Simulation summary

Formula, Symmetry, Method, Result
Hf4CuN3, #166, r²SCAN, absorption of a small sphere in water (400 to 700 nm) 24 μm²/μm³; absorption of a small sphere in water (700 to 1350 nm) 4.3 μm²/μm³
NbLaSr2O6, #12, r²SCAN, distance to the next valence band 0.05 eV
Cr2Se3, P-31c, r²SCAN, magnetisation 0.68 T; spin polarisation at Fermi level 100 %
KAgAu2F8, I-4, r²SCAN + spin-orbit coupling, valence spin splitting 7 meV; conduction spin splitting 7 meV